formula	space group	method	result	measured
(H3O)Ti2O3(HF)F3·2H2O	P2_1, No. 4	r2SCAN+rVV10	density 2.49 g/cm3; energy relative to competing phases 63 meV/atom; E_coh per atom 4.46 eV per atom	-
RbAgZrTeSe2	Cmcm, No. 63	r2SCAN+rVV10	density 5.51 g/cm3; energy relative to competing phases 54 meV/atom; E_coh per atom 4.09 eV per atom	-
4H-AlN	P63mc	r²SCAN	density 3.27 g/cm3; energy relative to competing phases 13 meV/atom; E_coh per atom 5.81 eV per atom	AlN (phase not stated): density = 3.26 g/cm³ (298 K, hexagonal); AlN (wurtzite, P63mc): cohesive energy = 5.835 eV per atom
Y5Ge4Se14	P1, No. 1	r2SCAN+rVV10	density 5.44 g/cm3; energy relative to competing phases 34 meV/atom; E_coh per atom 4.58 eV per atom	-
Cs2LiAlAs2	P-4m2, No. 115	optB86b-vdW	density 4.47 g/cm3; energy relative to competing phases 58 meV/atom	-
BePtBr6	Ibam, No. 72	r²SCAN	density 4.28 g/cm3; energy relative to competing phases 38 meV/atom; E_coh per atom 2.79 eV per atom	-
Ni11Mn3O16	C2/m, No. 12	r2SCAN+U	density 6.04 g/cm3; energy relative to competing phases 17 meV/atom	-
NiRh3	P6_3/mmc, No. 194	r²SCAN	density 11.57 g/cm3; energy relative to competing phases 25 meV/atom; E_coh per atom 5.22 eV per atom; N(E_F) 0.95 per eV per atom	-
Cs2Sr2TiTa2O10	Fmm2, No. 42	r²SCAN	density 6.58 g/cm3; energy relative to competing phases 2 meV/atom; E_coh per atom 6.28 eV per atom	-
ScMo2	Fd-3m, No. 227	r²SCAN	density 7.24 g/cm3; E_coh per atom 5.07 eV per atom; N(E_F) 1.011 per eV per atom	-
Na2Mg2NiAl22Ti2O41	C2/m, No. 12	r²SCAN	density 3.60 g/cm3; energy relative to competing phases 30 meV/atom; E_coh per atom 6.23 eV per atom	-
Bi2Sb3As3O12	P-1, No. 2	r²SCAN	density 5.89 g/cm3; energy relative to competing phases 15 meV/atom; E_coh per atom 4.09 eV per atom	-
Ba9In3O2	P-3m1, No. 164	r²SCAN	density 5.13 g/cm3; energy relative to competing phases 33 meV/atom; E_coh per atom 3.30 eV per atom; N(E_F) 0.95 per eV per atom	-
BaRh2Bi2	P21/m	r2SCAN+rVV10	density 10.23 g/cm3; energy relative to competing phases 16 meV/atom; E_coh per atom 4.32 eV per atom; N(E_F) 0.55 per eV per atom	-
Co2TaSbO6	R3, No. 146	r2SCAN+U+rVV10	density 7.39 g/cm3; energy relative to competing phases 146 meV/atom	-
MgTi3C2N2	I4/mmm, No. 139	r²SCAN	density 4.60 g/cm3; energy relative to competing phases 90 meV/atom; E_coh per atom 6.27 eV per atom; N(E_F) 0.07 per eV per atom	-